First-principles data

1. H_i in the interfacial region of HfSiO4 on Si(001), 0.1 Å into the Si from interface 2, the lower (001) face of Si against HfSiO4, bonded to 1 O at charge +1, bonded to 1 Si at charge -1, Fermi level at the VBM of Si, against H2 molecules: HISS (remark: one site in one model; not checked against measurements) ΔHf (q = +1) 0.20 eV
2. non-polar orthorhombic (Pbcn) HfO2 with Ba on 6.25% of the cation sites and Ta on 12.5% of the cation sites, stress-free, one quasi-random Hf26Ta4Ba2O64 cell: r2SCAN+rVV10 cell volume divided by the number of cation sites 36.56 Å³
3. rhombohedral LaAlO3, substitutional Mn impurity at the Al site (Mn_Al), net spin 4 μB at charge 0 and 5 μB at charge -1: r2SCAN + one-dimensional multiphonon theory with HSE06 coupling (remark: depends on where the coupling is taken; such values missed their lab check badly, and real capture can be far faster) electron-capture cross section of the 0 charge state at room temperature, direct multiphonon process 4e-16 cm²
4. gaseous TeMe(NHtBu), name: (tert-butylamido)(methyl)tellurium: ωB97M-V//ωB97X-D3(BJ) proportion of Te 5p character in the extra electron's orbital in the optimised anion structure 74 %, proportion of N 2p character in the extra electron's orbital in the optimised anion structure 16 %, r_rms of the extra electron's orbital in the relaxed anion 2.1 Å
5. indium gallium oxide (amorphous, 1 In per 5 Ga), O atom (bonded to 3 Ga; to 1 In and 3 Ga without the defect; 2.37 Å from the defect) at an O vacancy (charge +2; the missing O was bonded to 1 In and 2 Ga; nearest metals Ga at 1.7 Å, Ga at 2.3 Å, In at 2.5 Å, Ga at 3.0 Å and Ga at 3.2 Å): r²SCAN (remark: not checked against measurements; a learned potential made the glass; without the cell's charged background, about 0.2 eV higher per unit of positive charge; with the core hole its sign may differ) initial-state chemical shift of the O 1s binding energy from its mean in the defect-free film 0.54 eV, initial-state O 1s core-level binding energy shift relative to the same atom in the defect-free structure 0.20 eV
6. bimolecular gas-phase insertion step SiHCl + ScBr3 → Sc(SiHBrCl)Br2: r2SCAN-D4//ωB97X-D3(BJ) (remark: the same calculation in ωB97M-V missed its lab check on transition metals' reaction enthalpies; a species has a lower isomer; the bond is only partly broken in the product) ΔH of reaction at 298 K -149.3 kJ mol⁻¹
7. β-Si3N4(0001) with 6.0 NH2 and 6.0 NH per nm², then modified (added HF: 1.3 per nm²), recoil ejection of NH3 from the surface, kick along the outward normal to the group NH3 as a whole, which has no covalent bonds to the surface and whose N lies 0.64 Å below the highest atom, 1.50 nm² cell at 0 K: r2SCAN molecular dynamics (remark: not checked against measurements; may be off, as the trajectory didn't conserve energy well) outward E_kin of NH3 after escape (estimate for 0.4487 eV recoil) 0.02 eV
8. monoclinic ZrO2 (#14), substitutional Al impurity at the Zr site neighboring a substitutional F impurity at the O site (Al_Zr–F_O), charge +1, spin 1/2, on the O site with 3 Zr at a mean 2.09 Å, about C1 symmetry, nucleus: Zr with 7 O at 2.03 to 2.32 Å, 2.13 Å from the atom with the most spin: PBEsol on HSE06 geometries (remark: a lower, rearranged state exists; the isotropic part is numerically unsure by about 3 MHz; the isotropic part lacks core polarization) a_iso(⁹¹Zr) 10.2 MHz